{"compound": "Cd2ZnSe3", "space_group": "Imm2", "method": "a photodiode's simulation (drift-diffusion, with HSE06's gap and carriers and r2SCAN+rVV10's spectrum)", "remark": "for evenly absorbed light, since the calculation absorbs none", "saturation current density [A/cm²]": 573.3}
{"compound": "Ge3Ir2Te3", "space_group": "R-3", "method": "a photodiode's simulation (drift-diffusion, with HSE06's gap and AMSET on r2SCAN's bands)", "saturation current density [A/cm²]": 18975.2}
{"compound": "Sc3GaO6", "space_group": "R-3", "method": "a photodiode's simulation (drift-diffusion, with HSE06's gap and carriers and r2SCAN's spectrum)", "remark": "for evenly absorbed light, since the calculation absorbs none", "saturation current density [A/cm²]": 2675.7}
{"compound": "K2CeCu2S4", "space_group": "C2/m", "method": "a photodiode's simulation (drift-diffusion, with HSE06's gap and carriers and r2SCAN's spectrum)", "remark": "for evenly absorbed light, since the calculation absorbs none", "saturation current density [A/cm²]": 4.2}
{"compound": "LiTbS2", "space_group": "R-3m", "method": "a photodiode's simulation (drift-diffusion, with HSE06's gap and AMSET on r2SCAN's bands)", "remark": "for evenly absorbed light, since the calculation absorbs none", "saturation current density [A/cm²]": 5680.8}
{"compound": "skutterudite Rh2Ge3S3", "method": "a photodiode's simulation (drift-diffusion, with HSE06's gap and AMSET on r2SCAN's bands)", "saturation current density [A/cm²]": 3587.7}